Rh(CH2CHCH2)(CO)2* → Rh(CO)2* + CH2CHCH2* on Rh(111) was studied in harmonic transition-state theory on RPBE//rev-vdW-DF2 (remark: a ligand is bound by another atom than usual; DFT didn't follow the whole path), where its log10(k_rev/s⁻¹) at 300 °C, per site at unit coverages equals 7.0.
the elementary step Si3H8* → SiH3SiHSiH3* + H* on TaSi2(10-12) (Si termination) with CH3 pre-adsorbed at 7.9 per nm² (surface cell area 1.53 nm²) was studied in harmonic transition-state theory on r2SCAN+rVV10//rev-vdW-DF2 (remark: the same calculation in rev-vdW-DF2 missed its lab check on clean surfaces' barriers; the surface itself rearranges; the layer rearranges into a higher form than its reference, and a lower one may exist; an adsorbed state may be short-lived; the layer has a lower arrangement that the search missed; the saddle has no imaginary mode on a rigid slab; counts from the reactant's rearranged layer; the top may be too high, as its layer is in a higher form than the reactant's; the saddle is mainly another motion than the bond's breaking; further bonds break past the saddle), where its log10(k_rev/s⁻¹) at 300 °C, per site at unit coverages equals -7.7.
*SiH2I → *SiH2 + *I over Mo(111) was studied in harmonic transition-state theory on r2SCAN+rVV10//rev-vdW-DF2 (remark: the same calculation in rev-vdW-DF2 missed its lab check on barriers; no saddle, as the path falls straight to the products; a reactant or product has no intact minimum), where its log10(k_rev/s⁻¹) at 300 °C, per site at unit coverages equals -6.3.